When a (110)-oriented surface of LaPt₂Ge (Pnma) (film 7.7 angstroms in thickness) is calculated with DFT-HSE06, the D(E) averaged from about 0.2 eV below to about 0.2 eV above EF is 0.371 states/eV per atom. We ran DFT-PBEsol on Fe9Se4S4 (I4/mmm) (remark: doubtful) and found that its volume is 14.4 Å³ per atom. When a neutral Ag vacancy in Mg₉AgIn₂ (P4/mmm) (48-site supercell) is calculated with DFT-PBEsol, the D(E) averaged from about 0.4 eV below to about 0.4 eV above EF is 0.416 states/eV per atom. When SrPtTeO₆ (P312) is calculated with MACE-MPA-0 (machine-learned potential), the Voigt–Reuss–Hill shear modulus is 40.93 GPa, the Hill Young's modulus EH is 107.2 GPa, the elastic constant C11 is 187.8 GPa, the elastic constant C12 is 86.80 GPa, the elastic constant C13 is 50.99 GPa and the elastic constant C33 is 122.3 GPa.